Simulation summary

Calculations on WSe2(0001) [P6_3/mmc] with a Ca2PI(0001) [R-3m] overlayer with r2SCAN+rVV10 with HSE06 band edges yield a ΔEv (Ca2PI relative to WSe2) of -0.427 eV and a ΔEc (Ca2PI relative to WSe2) of 0.482 eV.
With r2SCAN+rVV10 with HSE06 band edges, we obtain for a PdTe2(0001) [P-3m1] contact to C(110) [Fd-3m], lattice match 2 (remark: this method failed a lab check: a barrier's change between two metals on one substrate) an n-type Schottky barrier of 3.71 eV and a p-type Schottky barrier of 1.60 eV.
Calculations on ThTe(111) [Pm-3m] on BaMg2Sb2(0001) [P-3m1] with r2SCAN+rVV10 (remark: this method failed a lab check: work of separation) yield a work of separation of 1.33 J m-2.
With r2SCAN+rVV10, we obtain for Ta2Si(101) [I4/mcm] on ZrAl3(001) [I4/mmm] a work of separation of 3.44 J m-2, a shortest film–substrate distance of 2.58 angstrom and a work function difference (Ta2Si minus ZrAl3) of -0.222 eV.
With r2SCAN+rVV10 with HSE06 band edges, we obtain for GdAlO3(100) [Pnma] with a C(110) [Fd-3m] overlayer, lattice match 2 (remark: 4f levels left out) a ΔEv (C relative to GdAlO3) of 1.58 eV and a ΔEc (C relative to GdAlO3) of 0.0514 eV.
Calculations on Pnma Ni2Ge(100) on Fm-3m Cu(110) with r2SCAN+rVV10 yield a work of separation of 3.01 J m-2, a shortest film–substrate distance of 2.35 angstrom and a work function difference (Ni2Ge minus Cu) of 0.296 eV.
Calculations on P212121 GeF2(100) on Pnma NdRhO3(100) with r2SCAN+rVV10 yield a work of separation of 1.55 J m-2, a shortest film–substrate distance of 1.85 angstrom and an interfacial dipole energy of 0.567 eV.
With r2SCAN+rVV10, we obtain for MnF2(110) [P4_2/mnm] on HfO2(101) [P4_2/nmc] a work of separation of 1.06 J m-2, a shortest film–substrate distance of 2.07 angstrom and an interfacial dipole energy of 0.917 eV.
With r2SCAN+rVV10, we obtain for PdGe(011) [Pnma] on BiTaO4(010) [Pnna] a shortest film–substrate distance of 1.81 angstrom and an interfacial dipole energy of 1.53 eV.
With r2SCAN+rVV10 with HSE06 band edges, we obtain for GaP(110) [F-43m] with a CaSnO3(01-12) [R-3] overlayer a ΔEv (CaSnO3 relative to GaP) of -2.95 eV and a ΔEc (CaSnO3 relative to GaP) of -0.360 eV.
Calculations on I-43d Bi4Ge3O12(100) on Fd-3m Si(100), fit 2 with r2SCAN+rVV10 with HSE06 band edges yield a ΔEv (Bi4Ge3O12 relative to Si) of -2.41 eV and a ΔEc (Bi4Ge3O12 relative to Si) of 1.06 eV.
With r2SCAN+rVV10 with HSE06 band edges, we obtain for Pbam Bi2Al4O9(010) on C2/m Ga2O3(100) a ΔEv (Bi2Al4O9 relative to Ga2O3) of 0.775 eV and a ΔEc (Bi2Al4O9 relative to Ga2O3) of 0.466 eV.
With r2SCAN+rVV10 with HSE06 band edges, we obtain for a Hf5Te4(110) [I4/m] contact to AlGaN2(100) [Pmc2_1] [wurtzite (11-20)] (remark: this method failed a lab check: a barrier's change between two metals on one substrate) an n-type Schottky barrier of 1.59 eV and a p-type Schottky barrier of 2.80 eV.
Calculations on TiAl3(112) [I4/mmm] on Sb2Te2Se(0001) [R-3m] with r2SCAN+rVV10 yield a shortest film–substrate distance of 2.77 angstrom and an interfacial dipole energy of 0.0382 eV.
With HSE06 with spin–orbit coupling, we obtain for the AlGaAs (50% Al)/InGaP (56.25% In) heterojunction on a (001) GaAs substrate a ΔEc (In0.5625Ga0.4375P relative to Al0.5Ga0.5As) of -0.279 eV, a ΔEv (Al0.5Ga0.5As relative to In0.5625Ga0.4375P) of 0.158 eV, a computed bandgap of Al0.5Ga0.5As of 1.96 eV and a computed bandgap of In0.5625Ga0.4375P of 1.84 eV.
Calculations on BaCl2(001) [Pnma] on GaS(0001) [P6_3/mmc] with r2SCAN+rVV10 yield a work of separation of 0.236 J m-2, a shortest film–substrate distance of 3.32 angstrom and an interfacial dipole energy of 0.134 eV.